transition-state theory on rev-vdW-DF2//r2SCAN+rVV10 gives the reaction RuO4 → RuO3* + O* at a full inhibitor layer of butyltrihydroxysilane (bound by Si(nBu)(OH)3 → SiC4H11O3* + ½ H2; 5.6 per nm²) on bare TiN(100) (1.78 nm² cell, gas at 10 Pa) (remark: not checked against measurements; from a constrained structure, not a true saddle; with estimated vibrations) a log10 of the rate constant of the reaction from the adsorbed state in s⁻¹ (250 °C) of -24.4.

transition-state theory on rev-vdW-DF2//r2SCAN+rVV10 gives the reaction [C2H2O2]H* + RuO4 → [C2H2O2]ORuO2(OH)* at a full inhibitor layer of acetic acid (bound by AcOH → C2H3O2* + ½ H2; 7.6 per nm²) on clean Ru(0001) surface (at a gas pressure of 10 Pa, in a 1.57 nm² simulation cell) (remark: not checked against measurements; each molecule is taken to wait as the bound ion; from a constrained structure, not a true saddle; the adsorbed precursor is ionized, so this holds only at about one per cell; with estimated vibrations) a log10 of the rate constant of the reaction from the adsorbed state in s⁻¹ (250 °C) of -1.6.

transition-state theory on ωB97M-V//r2SCAN+rVV10 predicts that the reaction [C4H9O3P]H* + Ru(EtCp)(dmpd) → [C4H9O3P]Ru(EtCp)* + Hdmpd (Ru(EtCp)(dmpd) = (2,4-dimethylpentadienyl)(ethylcyclopentadienyl)ruthenium) at a full inhibitor layer of butylphosphonic acid (bound by BuPO3H2 + OH* → PC4H10O3* + H2O; 0.7 per nm²) on methylated amorphous SiO2 with 2.8 Si-CH3/nm² and 1.4 OH/nm² (model of SiOCH) (at a gas pressure of 10 Pa, in a 1.45 nm² simulation cell) (remark: not checked against measurements; from a constrained structure, not a true saddle; one patch of a glass that a learned potential made; the slab may have a lower form; the top may be a constrained point on the way into the layer; with estimated vibrations) has a log10 of the rate constant of the reaction from the adsorbed state in s⁻¹ (250 °C) of -2.5, a log10 of the reverse rate constant in s⁻¹ (250 °C) of 3.7 and a log10 of the reaction probability per collision (250 °C) of -13.2.

transition-state theory on ωB97M-V//r2SCAN+rVV10 predicts that the reaction Ru(PhEt)(Et-chd·H)* + H2 → RuH(PhEt)(Et-chd·H)* + H* (with that H on an atom that held the fragment) on amorphous HfO2 (6.7 OH/nm²) after the reaction O-H* + Ru(PhEt)(Et-chd) → O-Ru(PhEt)(Et-chd·H)* (at a gas pressure of 10 Pa, in a 1.19 nm² simulation cell) (remark: not checked against measurements; a lower path may exist; one patch of a glass that a learned potential made; the precursor's own reaction is doubtful; with estimated vibrations) has a log10 of the rate constant of the reaction from the adsorbed state in s⁻¹ (250 °C) of -2.3.

transition-state theory on rev-vdW-DF2//r2SCAN+rVV10 gives the reaction MoCl5 → MoCl4* + Cl* at a full inhibitor layer of ethanol (bound by EtOH + OH* → C2H5O* + H2O; 3.4 per nm²) on native oxide of tungsten, modeled as amorphous WO3 with 4.1 OH per nm² (at a gas pressure of 10 Pa, in a 1.46 nm² simulation cell) (remark: not checked against measurements; one patch of a glass that a learned potential made; with estimated vibrations) a log10 of the rate constant of the reaction from the adsorbed state in s⁻¹ (400 °C) of 11.7.

transition-state theory on HSE06-D3(BJ)//r2SCAN+rVV10 predicts that the reaction Ru(tmm)(CO)3 → Ru(tmm)(CO)2* + CO (Ru(tmm)(CO)3 = tricarbonyl(trimethylenemethane)ruthenium) at a full inhibitor layer of aniline (bound by aniline + OH* → C6H6N* + H2O; 3.6 per nm²), less one molecule per cell, on wz-CoO(0001) with 5.7 bridging OH nm⁻², as a model of the native oxide on cobalt (at a gas pressure of 10 Pa, in a 1.40 nm² simulation cell) (remark: not checked against measurements; from a constrained structure, not a true saddle; with estimated vibrations) has a log10 of the rate constant of the reaction from the adsorbed state in s⁻¹ (250 °C) of -7.2.

transition-state theory on rev-vdW-DF2//r2SCAN+rVV10 predicts that the reaction O-[C4H12NSi]* + MoCl5 → O-MoCl4* + [C4H12NSi]Cl at a full inhibitor layer of bis(dimethylamino)dimethylsilane (bound by SiMe2(NMe2)2 + H* → SiC4H12N* + C2H7N; 2.0 per nm²), less one molecule per cell, on amorphous MoO3 with 4.1 × 10¹⁴ OH/cm² (model of Mo native oxide) (at a gas pressure of 10 Pa, in a 1.46 nm² simulation cell) (remark: not checked against measurements; an unconfirmed saddle; one patch of a glass that a learned potential made; with estimated vibrations) has a log10 of the rate constant of the reaction from the adsorbed state in s⁻¹ (400 °C) of 0.8.

transition-state theory on rev-vdW-DF2//r2SCAN+rVV10 predicts that the reaction Hf(OiPr)4 → Hf(OiPr)3* + OiPr* (Hf(OiPr)4 = tetraisopropoxohafnium) on bare TaN(100) (cubic, distorted) (at a gas pressure of 10 Pa, in a 1.54 nm² simulation cell) (remark: this method missed its lab check on sticking probabilities; a structure isn't fully relaxed; its electronic state is in doubt; the ideal slab's distortion is peculiar to this cell; with estimated vibrations) has a log10 of the rate constant of the reaction from the adsorbed state in s⁻¹ (250 °C) of -4.2.

transition-state theory on optB88-vdW//r2SCAN+rVV10 predicts that the reaction [C4H9S]* + Ru(acac)2(CO)2 → acac* + [C4H9S]Ru(acac)(CO)2 (Ru(acac)2(CO)2 = bis(acetylacetonato)dicarbonylruthenium) at a full inhibitor layer of butanethiol (bound by BuSH → C4H9S* + ½ H2; 6.1 per nm²) on clean Cu(111) surface (at a gas pressure of 10 Pa, in a 1.48 nm² simulation cell) (remark: not checked against measurements; a structure isn't fully relaxed; a surface atom is drawn up, over an unknown barrier; an inhibitor lifts off the surface, over an unknown barrier; from a constrained structure, not a true saddle; with estimated vibrations) has a log10 of the rate constant of the reaction from the adsorbed state in s⁻¹ (250 °C) of -23.5.

transition-state theory on optB88-vdW//r2SCAN+rVV10 predicts that the reaction MoF6 → MoF5* + F* at a full inhibitor layer of butanal (bound by butanal → C4H7O* + ½ H2; 5.9 per nm²), less one molecule per cell, on clean Mo(110) surface (at a gas pressure of 10 Pa, in a 1.54 nm² simulation cell) (remark: not checked against measurements; from a constrained structure, not a true saddle; other bonds change too; the adsorbed precursor is ionized, so this holds only at about one per cell; the inhibitors move aside, over an unknown barrier; the top may be a constrained point on the way into the layer; with estimated vibrations) has a log10 of the rate constant of the reaction from the adsorbed state in s⁻¹ (400 °C) of 8.8.

transition-state theory on optB88-vdW//r2SCAN+rVV10 gives the reaction Hf(MeCp)2Me(OMe) → HfC13H17O(Cl)* + CH3* (in which the surface's Si-Cl bond parts, with what it took from the surface in brackets; Hf(MeCp)2Me(OMe) = methoxo(methyl)bis(methylcyclopentadienyl)hafnium) on Si(100)-(2×1), with one Cl on each dimer atom (1.18 nm² cell, gas at 10 Pa) (remark: r2SCAN+rVV10 missed its lab check on sticking probabilities; with estimated vibrations) a log10 of the rate constant of the reaction from the adsorbed state in s⁻¹ (250 °C) of -4.7.

transition-state theory on rev-vdW-DF2//r2SCAN+rVV10 predicts that the reaction O-H* + MoCl5 → O-MoCl4* + HCl at a full inhibitor layer of benzoic acid (bound by PhCOOH + OH* → C7H5O2* + H2O; 4.5 per nm²) on amorphous Al2O3 with 7.2 OH per nm² (1.11 nm² cell, gas at 10 Pa) (remark: not checked against measurements; from a constrained structure, not a true saddle; one patch of a glass that a learned potential made; the slab has a lower form; with estimated vibrations) has a log10 of the rate constant of the reaction from the adsorbed state in s⁻¹ (400 °C) of -25.6.

transition-state theory on r2SCAN+rVV10 predicts that the reaction [C4H12NSi]* + MoCp2H2 → H* + [C4H12NSi]MoH(C5H5)2* (MoCp2H2 = bis(cyclopentadienyl)dihydridomolybdenum) at a full inhibitor layer of bis(dimethylamino)dimethylsilane (bound by SiMe2(NMe2)2 → SiC4H12N* + C2H6N*; 1.3 per nm²) on bare W(110) (1.48 nm² cell, gas at 10 Pa) (remark: not checked against measurements; from a constrained structure, not a true saddle; with estimated vibrations) has a log10 of the rate constant of the reaction from the adsorbed state in s⁻¹ (250 °C) of -9.9.

transition-state theory on rev-vdW-DF2//r2SCAN+rVV10 gives the reaction Ru(tmm)(CO)3 → Ru(tmm)(CO)2* + CO (Ru(tmm)(CO)3 = tricarbonyl(trimethylenemethane)ruthenium) at a full inhibitor layer of (dimethylamino)trimethylsilane (bound by SiMe3(NMe2) + H* → SiC3H9* + C2H7N; 3.3 per nm²) on Si0.5Ge0.5(100):OH,H with OH on Si and H on Ge in each dimer, alternating sides along the row (at a gas pressure of 10 Pa, in a 1.22 nm² simulation cell) (remark: not checked against measurements; from a constrained structure, not a true saddle; one random arrangement of the alloy; with estimated vibrations) a log10 of the rate constant of the reaction from the adsorbed state in s⁻¹ (250 °C) of -48.3.

transition-state theory on optB88-vdW//r2SCAN+rVV10 predicts that the reaction O-H* + HfCl4 → O-HfCl3* + HCl on hydroxylated hexagonal La2O3(0001), with 10.0 OH per nm² (1.20 nm² cell, gas at 10 Pa) (remark: r2SCAN+rVV10 missed its lab check on sticking probabilities; a higher saddle may lie on the way; includes a rearrangement of the surface; other bonds change too; the saddle may be that of another motion; the slab has a lower form; the surface has many forms, and lower ones may exist) has a log10 of the rate constant of the reaction from the adsorbed state in s⁻¹ (250 °C) of 2.4.

transition-state theory on rev-vdW-DF2//r2SCAN+rVV10 gives the reaction O-H* + HfCl4 → O-HfCl3* + HCl at a full inhibitor layer of (dimethylamino)trimethylsilane (bound by SiMe3(NMe2) + H* → SiC3H9* + C2H7N; 2.8 per nm²) on hydroxylated wurtzite ZnO(0001), with 5.6 bridging OH per nm² (1.44 nm² cell, gas at 10 Pa) (remark: not checked against measurements; a surface atom is drawn up, over an unknown barrier; from a constrained structure, not a true saddle; other bonds change too; the polar slab has an unscreened field; the top may be a constrained point on the way into the layer; with estimated vibrations) a log10 of the rate constant of the reaction from the adsorbed state in s⁻¹ (250 °C) of 4.6.